Simulation summary

Calculations on Sr$_{3}$Fe$_{2}$RhO$_{9}$ in No. 164 with r2SCAN+U yield an electron DOS effective mass of 3.8 mₑ, a CB effective density of states at 300 K of 1.8e+20 cm⁻³, a CB1–CB2 separation within the CBM spin channel of 0.11 eV, a hole mass of 1.6 mₑ, an effective hole mass for density of states calculations of 4.1 mₑ and an effective DOS N$_{v}$ (T = 300 K) of 2.1e+20 cm⁻³.
Calculations on BaLaBi$_{2}$Se$_{6}$ in No. 14 with r2SCAN+rVV10 yield an electron DOS effective mass of 1.3 mₑ, a CB effective density of states at 300 K of 3.7e+19 cm⁻³, a spacing of the two lowest CBs of 0.00 eV, a hole mass of 0.67 mₑ, an effective hole mass for density of states calculations of 1.8 mₑ and an effective DOS N$_{v}$ (T = 300 K) of 5.9e+19 cm⁻³.
With r2SCAN+rVV10, we obtain for Ac2NSeBr in C2/m an electron DOS effective mass of 0.46 mₑ, a CB effective density of states at 300 K of 7.9e+18 cm⁻³, a spacing of the two lowest CBs of 1.25 eV, a hole mass of 2.1 mₑ, an effective hole mass for density of states calculations of 4.8 mₑ and an effective DOS N$_{v}$ (T = 300 K) of 2.6e+20 cm⁻³.
With r2SCAN+rVV10, we obtain for K$_{2}$HgTeSe in No. 11 an electron DOS effective mass of 0.60 mₑ, a CB effective density of states at 300 K of 1.2e+19 cm⁻³, a spacing of the two lowest CBs of 0.71 eV, a hole mass of 0.64 mₑ, an effective hole mass for density of states calculations of 1.2 mₑ and an effective DOS N$_{v}$ (T = 300 K) of 3.3e+19 cm⁻³.
With r2SCAN+rVV10, we obtain for Rb$_{3}$Ca$_{2}$SnCl$_{9}$ in No. 164 an electron DOS effective mass of 1.1 mₑ, a CB effective density of states at 300 K of 2.8e+19 cm⁻³, a spacing of the two lowest CBs of 0.06 eV, a hole mass of 6.6 mₑ, an effective hole mass for density of states calculations of 11 mₑ and an effective DOS N$_{v}$ (T = 300 K) of 8.8e+20 cm⁻³.
With r2SCAN+rVV10, we obtain for Tl2Pa2Se5 in Cmce an electron DOS effective mass of 3.4 mₑ, a CB effective density of states at 300 K of 1.6e+20 cm⁻³, a CB1–CB2 separation within the CBM spin channel of 0.03 eV, a hole mass of 16 mₑ, an effective hole mass for density of states calculations of 8.2 mₑ and an effective DOS N$_{v}$ (T = 300 K) of 5.9e+20 cm⁻³.
With r2SCAN+rVV10, we obtain for C9H8AgN5O3S2 in #4 an electron DOS effective mass of 17 mₑ, a CB effective density of states at 300 K of 1.7e+21 cm⁻³, a spacing of the two lowest CBs of 0.00 eV, a hole mass of 7.9 mₑ, an effective hole mass for density of states calculations of 6.1 mₑ and an effective DOS N$_{v}$ (T = 300 K) of 3.8e+20 cm⁻³.
With r²SCAN, we obtain for CaScF$_{5}$ in No. 15 an electron DOS effective mass of 24 mₑ, a CB effective density of states at 300 K of 3e+21 cm⁻³, a spacing of the two lowest CBs of 0.00 eV, a hole mass of 7.6 mₑ, an effective hole mass for density of states calculations of 7.2 mₑ and an effective DOS N$_{v}$ (T = 300 K) of 4.8e+20 cm⁻³.
With r²SCAN, we obtain for Li$_{2}$CaNb$_{2}$O$_{7}$ in No. 44 an electron DOS effective mass of 2.1 mₑ, a CB effective density of states at 300 K of 7.5e+19 cm⁻³, a spacing of the two lowest CBs of 0.00 eV, a hole mass of 2.6 mₑ, an effective hole mass for density of states calculations of 4.0 mₑ and an effective DOS N$_{v}$ (T = 300 K) of 2e+20 cm⁻³.
With r²SCAN, we obtain for CsNaHgF6 in P312 an electron DOS effective mass of 16 mₑ, a CB effective density of states at 300 K of 1.6e+21 cm⁻³, a CB1–CB2 separation within the CBM spin channel of 0.00 eV, an effective hole mass for density of states calculations of 24 mₑ, an effective DOS N$_{v}$ (T = 300 K) of 3e+21 cm⁻³ and a valence-band separation E$_{v1}$ − E$_{v2}$ within the VBM spin channel of 0.00 eV.
With r2SCAN+rVV10, we obtain for K$_{2}$TiTeS$_{2}$ in No. 63 an electron DOS effective mass of 2.7 mₑ, a CB effective density of states at 300 K of 1.1e+20 cm⁻³, a spacing of the two lowest CBs of 0.49 eV, a hole mass of 0.74 mₑ, an effective hole mass for density of states calculations of 1.1 mₑ and an effective DOS N$_{v}$ (T = 300 K) of 3.1e+19 cm⁻³.
Calculations on Mn$_{3}$Cr$_{2}$V(PO$_{4}$)$_{6}$ in No. 1 with r2SCAN+U yield an electron DOS effective mass of 1.4 mₑ, a CB effective density of states at 300 K of 4.3e+19 cm⁻³, a CB1–CB2 separation within the CBM spin channel of 0.45 eV, an energy distance to the bottom of the conduction band of opposite spin of 0.28 eV, a hole mass of 26 mₑ and an effective hole mass for density of states calculations of 8.3 mₑ.
With r2SCAN+U, we obtain for RbUWO$_{6}$ in No. 74 an electron DOS effective mass of 1.9 mₑ, a CB effective density of states at 300 K of 6.5e+19 cm⁻³, a CB1–CB2 separation within the CBM spin channel of 0.00 eV, an effective hole mass for density of states calculations of 38 mₑ, an effective DOS N$_{v}$ (T = 300 K) of 5.9e+21 cm⁻³ and a valence-band separation E$_{v1}$ − E$_{v2}$ within the VBM spin channel of 0.00 eV.
Calculations on C$_{8}$H$_{7}$N$_{3}$O in No. 14 with r2SCAN+rVV10 yield an electron DOS effective mass of 11 mₑ, a CB effective density of states at 300 K of 9.3e+20 cm⁻³, a spacing of the two lowest CBs of 0.00 eV, a hole mass of 5.3 mₑ, an effective hole mass for density of states calculations of 8.3 mₑ and an effective DOS N$_{v}$ (T = 300 K) of 6.1e+20 cm⁻³.
With r2SCAN+U, we obtain for Na2Li2MnO4 in C2/m an electron DOS effective mass of 6.6 mₑ, a CB effective density of states at 300 K of 4.2e+20 cm⁻³, a CB1–CB2 separation within the CBM spin channel of 0.79 eV, an energy distance to the bottom of the conduction band of opposite spin of 0.97 eV, a hole mass of 2.5 mₑ and an effective hole mass for density of states calculations of 3.7 mₑ.
Calculations on KCoHfSe3 in P21/m with r²SCAN yield an electron DOS effective mass of 0.97 mₑ, a CB effective density of states at 300 K of 2.4e+19 cm⁻³, a CB1–CB2 separation within the CBM spin channel of 0.24 eV, a hole mass of 3.0 mₑ, an effective hole mass for density of states calculations of 7.3 mₑ and an effective DOS N$_{v}$ (T = 300 K) of 5e+20 cm⁻³.